Calculated properties

| Compound | Space group | Case | Theory | Remark | Result |
|---|---|---|---|---|---|
| orthorhombic Gd4SnPTe2 | Cmmm, orthorhombic | ordered, space group P2/m, 62% unlike pairs | r2SCAN | - | net magnetization 3.55 μ_B/atom |
| Y5AgSe8 | I-4 | - | N12 | - | volume per atom 22.4 Å^3/atom |
| tetragonal CrMnPt6 | P4/mmm, tetragonal | - | PET-OMat-S (machine-learned potential) | - | E_f -0.31 eV atom⁻¹ |
| tetragonal CoNi2Hg | P4/mmm, tetragonal | - | PBEsol | without LO-TO splitting | highest Γ-point phonon frequency 261 1/cm |